DFT results

LAK ΔSCF on r2SCAN geometries gives a Ga atom (neighbours O at 1.81, 1.83 and 1.91 Å; H at 1.64 Å; nearest metal In at 3.14 Å; 1.64 Å from the defect) at an O vacancy holding two H (charge +2; as one H on metal and a hydroxyl; the missing O was bonded to 2 In and 1 Ga; nearest metals Ga at 1.7 Å, In at 2.0 Å, In at 2.4 Å, Ga at 3.3 Å and Zn at 3.8 Å) in low-density a-InGaZnO4 (ρ = 4.75 g/cm³) (remark: not checked against measurements; a learned potential made the glass; without the cell's charged background, about 0.2 eV higher per unit of positive charge) a core-level Ga 2p binding-energy shift (relative to its element's mean in the defect-free film) of 0.47 eV.
r2SCAN ΔSCF gives the complex formed by chlorine at the oxygen position and carbon at the oxygen position in beta-Ga2O3 (charge +1, on the O site with 3 Ga at 1.84 to 1.94 Å, atom: Ga with 4 O at 1.93 to 2.32 Å, 1 C at 1.95 Å and 1 Cl at 2.42 Å, 1.9 Å from the defect) (remark: such values missed their lab check, which had only other elements) a core-level Ga 2p binding-energy shift (relative to the same site in the perfect crystal) of 0.16 eV, a core-level Ga 2p binding-energy shift (relative to the mean over Ga's sites in the perfect crystal) of 0.11 eV, an initial-state part of the Ga 2p shift (relative to the same site in the perfect crystal) of 0.50 eV and a final-state (screening) part of the Ga 2p shift (relative to the same site in the perfect crystal) of -0.34 eV.
r2SCAN ΔSCF on HSE06 geometries predicts that a Ga atom (bonded to 3 O at 1.78 to 1.81 Å and 1 F at 1.95 Å; bonded to the added F; 0.5 Å into the β-Ga2O3 from the interface) at an O vacancy with added F (charge +1; 1.1 Å into the β-Ga2O3 from the interface) in a stack of amorphous Al2O3 layer on beta-Ga2O3(-201) (remark: atoms' shifts narrowly missed their lab check; one small model of the interface; the glass has partly ordered) has a core-level Ga 2p binding-energy shift (relative to the same atom without the defect) of 1.06 eV.
r2SCAN ΔSCF predicts that a Ga atom (neighbours O at 1.82, 1.83, 1.84 and 1.89 Å; nearest metal Zn at 3.01 Å) in amorphous indium gallium zinc oxide with an atomic ratio of In:Ga:Zn = 2:1:1 (non-defective cell, melt-quench realization 3) (remark: not checked against measurements; a learned potential made the glass) has a core-level Ga 2p binding-energy shift (relative to its element's mean in the defect-free film) of -0.20 eV.
HSE06 ΔSCF on r2SCAN geometries gives a Ga atom (with a share of the trapped electrons; neighbours O at 1.84, 1.90 and 2.01 Å; nearest metal Zn at 2.54 Å; 1.53 Å from the defect) at an O vacancy (charge 0; the missing O was bonded to 1 In, 1 Ga and 1 Zn; nearest metals Ga at 1.5 Å, Zn at 1.6 Å, In at 2.1 Å, In at 3.2 Å and In at 3.4 Å) in amorphous indium gallium zinc oxide with an atomic ratio of In:Ga:Zn = 4:2:3 (remark: not checked against measurements; a learned potential made the glass) a core-level Ga 2p binding-energy shift (relative to its element's mean in the defect-free film) of -0.22 eV.
r2SCAN ΔSCF on HSE06 geometries predicts that a Ga atom (bonded to 4 P at 2.38 to 2.39 Å; 2.1 Å into the In0.5Ga0.5P from the interface) in a stack of epitaxial In0.5Ga0.5P on GaAs(001) with no misfit strain relaxation (remark: atoms' shifts narrowly missed their lab check; one small model of the interface; the alloy is an ordered stand-in; includes this model's interface dipole) has a core-level Ga 2p binding-energy shift (relative to the mean line inside the GaAs) of 0.12 eV.
LAK ΔSCF on r2SCAN geometries predicts that a Ga atom (neighbours O at 1.85, 1.85 and 1.91 Å; H at 1.55 Å; nearest metal Ga at 2.73 Å; 1.55 Å from the defect) at interstitial H (charge -1; as H on metal; nearest metals Ga at 1.5 Å, Ga at 2.0 Å, Ga at 3.2 Å, Zn at 3.3 Å and Ga at 3.6 Å) in amorphous gallium-zinc oxide (5:1 Ga:Zn) (remark: not checked against measurements; a learned potential made the glass; usually not the lowest form at this charge; includes a lasting rearrangement of the glass; without the cell's charged background, about 0.2 eV higher per unit of positive charge) has a core-level Ga 2p binding-energy shift (relative to its element's mean in the defect-free film) of -0.04 eV.
r2SCAN ΔSCF gives Ge on Ga's site next to a vacancy of N in wurtzite GaN (P63mc) (charge 0, atom: Ga with 3 N at 1.96 to 1.98 Å, 1.8 Å from the defect) (remark: such values missed their lab check, which had only other elements) a core-level Ga 2p binding-energy shift (relative to the perfect crystal) of -0.15 eV, an initial-state part of the Ga 2p shift (relative to the perfect crystal) of 0.36 eV and a final-state (screening) part of the Ga 2p shift (relative to the perfect crystal) of -0.51 eV.
HSE06 ΔSCF predicts that a Ga atom (bonded to 2 N at 1.84 to 1.85 Å and 1 O at 1.92 Å; 1.9 Å from the defect's centre; 1.5 Å into the Al0.25Ga0.75N from the interface at the Ga face (0001) of Al0.25Ga0.75N) at an N vacancy (charge +3; 1.5 Å into the Al0.25Ga0.75N from the interface at the Ga face (0001) of Al0.25Ga0.75N) in a stack of Al0.25Ga0.75N(0001)–Al2O3 interface structure (remark: atoms' shifts narrowly missed their lab check; one small model of the interface; the glass has partly ordered; includes a wider rearrangement of the stack; atoms move off their sites; not converged with the cell's size) has a core-level Ga 2p binding-energy shift (relative to the mean line inside the Al0.25Ga0.75N without the defect) of 2.41 eV.
HSE06 ΔSCF on r2SCAN geometries predicts that a Ga atom (neighbours O at 1.83, 1.84, 1.86 and 1.88 Å; nearest metal Zn at 2.88 Å) in amorphous indium gallium zinc oxide with an atomic ratio of In:Ga:Zn = 3:2:1 (non-defective cell, melt-quench realization 1) (remark: not checked against measurements; a learned potential made the glass) has a core-level Ga 2p binding-energy shift (relative to its element's mean in the defect-free film) of 0.04 eV.
HSE06 ΔSCF on r2SCAN geometries predicts that a Ga atom (neighbours O at 1.82, 1.85, 1.88 and 1.91 Å; nearest metal Ga at 2.74 Å) in amorphous indium gallium zinc oxide with an atomic ratio of In:Ga:Zn = 1:2:1 (non-defective cell, melt-quench realization 1) (remark: not checked against measurements; a learned potential made the glass) has a core-level Ga 2p binding-energy shift (relative to its element's mean in the defect-free film) of 0.08 eV.
HSE06 ΔSCF on r2SCAN geometries gives a Ga atom (neighbours O at 1.86, 1.89 and 1.90 Å; H at 1.53 Å; nearest metal In at 2.96 Å; 1.53 Å from the defect) at an O vacancy holding two H (charge 0; as two H on metals; the missing O was bonded to 3 In and 1 Ga; nearest metals Ga at 1.9 Å, In at 2.3 Å, In at 2.6 Å, In at 2.6 Å and Ga at 3.3 Å) in amorphous In-Ga-Zn oxide (In:Ga:Zn = 2:1:2) (remark: not checked against measurements; a learned potential made the glass) a core-level Ga 2p binding-energy shift (relative to its element's mean in the defect-free film) of 0.19 eV.
r2SCAN ΔSCF gives a Ga atom (with a share of the trapped electrons; neighbours O at 1.86, 1.91 and 1.92 Å; nearest metal Ga at 2.40 Å; 3.16 Å from the defect) at interstitial H (charge -1; as a hydroxyl; nearest metals Zn at 2.5 Å, Ga at 2.5 Å, Ga at 2.6 Å, Ga at 2.8 Å and Ga at 3.2 Å) in amorphous In-Ga-Zn oxide (In:Ga:Zn = 2:3:1) (remark: not checked against measurements; a learned potential made the glass; metals trap two of the electrons, and in HSE06 such forms are almost never as stable as charge +1; without the cell's charged background, about 0.2 eV higher per unit of positive charge) a core-level Ga 2p binding-energy shift (relative to its element's mean in the defect-free film) of -0.82 eV.
PBEsol ΔSCF on r2SCAN geometries predicts that nitrogen at an interstitial site in cubic GaAs (charge -1, atom: Ga with 1 N at 1.91 Å and 4 As at 2.42 to 2.69 Å, 1.9 Å from the defect) (remark: such values missed their lab check, which had only other elements; one k-point can split like atoms by about 0.3 eV) has a core-level Ga 2p binding-energy shift (relative to the perfect crystal) of -0.47 eV.
r2SCAN ΔSCF gives a Ga atom (neighbours O at 1.81, 1.83 and 1.84 Å; H at 1.65 Å; nearest metal Zn at 2.91 Å; 1.65 Å from the defect) at an O vacancy holding one H (charge -1; as H on metal; the missing O was bonded to 1 In, 1 Ga and 2 Zn; nearest metals Zn at 2.0 Å, Ga at 2.0 Å, In at 2.1 Å, Zn at 2.3 Å and Zn at 3.4 Å) in amorphous In-Ga-Zn oxide (In:Ga:Zn = 1:1:2) (remark: not checked against measurements; a learned potential made the glass; it may ionize in a larger cell; metals trap two of the electrons, and in HSE06 such forms are almost never as stable as charge +1; without the cell's charged background, about 0.2 eV higher per unit of positive charge) a core-level Ga 2p binding-energy shift (relative to its element's mean in the defect-free film) of -0.20 eV.
LAK ΔSCF on r2SCAN geometries gives a Ga atom (with a share of the trapped electrons; neighbours O at 1.86, 1.88 and 1.97 Å; nearest metal Ga at 2.58 Å; 1.53 Å from the defect) at an O vacancy (charge 0; the missing O was bonded to 1 In and 2 Ga; nearest metals Ga at 1.5 Å, Ga at 1.6 Å, In at 2.3 Å, In at 3.5 Å and Ga at 3.6 Å) in amorphous indium-gallium oxide (1:1 In:Ga) (remark: not checked against measurements; a learned potential made the glass; includes a lasting rearrangement of the glass) a core-level Ga 2p binding-energy shift (relative to its element's mean in the defect-free film) of -0.25 eV.
HSE06 ΔSCF on r2SCAN geometries gives the nearest metal to an H on metal at an O vacancy holding one H (charge +1) in amorphous indium gallium zinc oxide with an atomic ratio of In:Ga:Zn = 1:3:2 (remark: not checked against measurements; a learned potential made the glass; without the cell's charged background, about 0.2 eV higher per unit of positive charge) a core-level Ga 2p binding-energy shift (relative to its element's mean in the defect-free film, mean over 14 sites where that is Ga) of 0.33 eV, a core-level Ga 2p binding-energy shift (relative to its element's mean in the defect-free film, lowest of 14 sites where that is Ga) of -0.03 eV, a core-level Ga 2p binding-energy shift (relative to its element's mean in the defect-free film, highest of 14 sites where that is Ga) of 0.81 eV, a core-level Ga 2p binding-energy shift (relative to its element's mean in the defect-free film, mean over the 10 sites where it's bonded to 3 O and 1 H) of 0.32 eV and a core-level Ga 2p binding-energy shift (relative to its element's mean in the defect-free film, mean over the 4 sites where it's bonded to 4 O and 1 H) of 0.35 eV.
r2SCAN ΔSCF gives a Ga atom (neighbours O at 1.80, 1.83 and 1.85 Å; H at 1.66 Å; nearest metal Zn at 3.09 Å; 1.66 Å from the defect) at an O vacancy holding two H (charge 0; as two H on metals; the missing O was bonded to 1 In, 1 Ga and 2 Zn; nearest metals Ga at 1.8 Å, Zn at 1.8 Å, Zn at 2.5 Å, In at 2.9 Å and Zn at 3.5 Å) in amorphous indium gallium zinc oxide with an atomic ratio of In:Ga:Zn = 1:3:6 (remark: not checked against measurements; a learned potential made the glass; includes a lasting rearrangement of the glass) a core-level Ga 2p binding-energy shift (relative to its element's mean in the defect-free film) of 0.02 eV.
HSE06 ΔSCF on r2SCAN geometries predicts that a Ga atom (with a share of the trapped electrons; neighbours O at 1.88, 1.88 and 1.90 Å; nearest metal In at 2.77 Å; 1.32 Å from the defect) at an O vacancy (charge 0; the missing O was bonded to 2 In, 1 Ga and 1 Zn; nearest metals Ga at 1.3 Å, In at 2.0 Å, In at 2.4 Å, Zn at 2.5 Å and In at 3.5 Å) in amorphous indium gallium zinc oxide with an atomic ratio of In:Ga:Zn = 4:1:1 (remark: not checked against measurements; a learned potential made the glass) has a core-level Ga 2p binding-energy shift (relative to its element's mean in the defect-free film) of -0.10 eV.
HSE06 ΔSCF gives a Ga atom (bonded to 3 As at 2.43 to 2.46 Å; 1.1 Å into the In0.5Ga0.5As from the interface) in a stack of In0.5Ga0.5As(110)–Al2O3 interface structure (remark: atoms' shifts narrowly missed their lab check; one small model of the interface; the alloy is an ordered stand-in) a core-level Ga 2p binding-energy shift (relative to the mean line inside the In0.5Ga0.5As) of 0.35 eV.
r2SCAN ΔSCF predicts that the nearest metal to an H on metal at an O vacancy holding one H (charge -1; with two electrons trapped on metals) in amorphous In-Ga-Zn oxide (In:Ga:Zn = 1:1:4) (remark: not checked against measurements; a learned potential made the glass; without the cell's charged background, about 0.2 eV higher per unit of positive charge; most sites may ionize in a larger cell; some sites include a lasting rearrangement of the glass; most sites are probably less stable than at charge +1) has a core-level Ga 2p binding-energy shift (relative to its element's mean in the defect-free film, mean over 4 sites where that is Ga) of 0.01 eV, a core-level Ga 2p binding-energy shift (relative to its element's mean in the defect-free film, lowest of 4 sites where that is Ga) of -0.24 eV, a core-level Ga 2p binding-energy shift (relative to its element's mean in the defect-free film, highest of 4 sites where that is Ga) of 0.25 eV, a core-level Zn 2p binding-energy shift (relative to its element's mean in the defect-free film, mean over 8 sites where that is Zn) of 0.20 eV, a core-level Zn 2p binding-energy shift (relative to its element's mean in the defect-free film, lowest of 8 sites where that is Zn) of -0.12 eV and a core-level Zn 2p binding-energy shift (relative to its element's mean in the defect-free film, highest of 8 sites where that is Zn) of 0.61 eV.
LAK ΔSCF on r2SCAN geometries predicts that a Ga atom (with a share of the trapped electrons; neighbours O at 1.94, 1.97, 1.97 and 2.09 Å; nearest metal Ga at 2.41 Å; 2.52 Å from the defect) at interstitial H (charge -1; as a hydroxyl; nearest metals Ga at 2.5 Å, Ga at 2.5 Å, Zn at 2.9 Å, Ga at 3.0 Å and Ga at 3.2 Å) in amorphous gallium-zinc oxide (2:1 Ga:Zn) (remark: not checked against measurements; a learned potential made the glass; metals trap two of the electrons, and in HSE06 such forms are almost never as stable as charge +1; includes a lasting rearrangement of the glass; without the cell's charged background, about 0.2 eV higher per unit of positive charge) has a core-level Ga 2p binding-energy shift (relative to its element's mean in the defect-free film) of -0.41 eV.
PBEsol ΔSCF on HSE06 geometries gives a Ga atom (bonded to 4 As at 2.44 to 2.46 Å; 7.1 Å into the GaAs from the interface) in a stack of HfO2 on GaAs(110) (remark: atoms' shifts narrowly missed their lab check; one small model of the interface) a core-level Ga 2p binding-energy shift (relative to the mean line inside the GaAs) of 0.01 eV, an initial-state part of the Ga 2p shift (relative to the mean line inside the GaAs) of 0.01 eV and a final-state (screening) part of the Ga 2p shift (relative to the mean line inside the GaAs) of 0.00 eV.
r2SCAN ΔSCF gives a Ga atom (neighbours O at 1.82, 1.84 and 1.88 Å; H at 1.64 Å; nearest metal Zn at 2.97 Å; 1.64 Å from the defect) at an O vacancy holding one H (charge +1; as H on metal; the missing O was bonded to 1 Ga and 2 Zn; nearest metals Ga at 1.9 Å, Zn at 2.0 Å, Zn at 2.6 Å, Zn at 2.8 Å and Zn at 2.9 Å) in amorphous gallium-zinc oxide (1:5 Ga:Zn) (remark: not checked against measurements; a learned potential made the glass; includes a lasting rearrangement of the glass; without the cell's charged background, about 0.2 eV higher per unit of positive charge) a core-level Ga 2p binding-energy shift (relative to its element's mean in the defect-free film) of 0.25 eV.